With PBE, we obtain for NaLuTe2 (R-3m, rhombohedral) a total magnetic moment per atom of 0.00 μB/atom.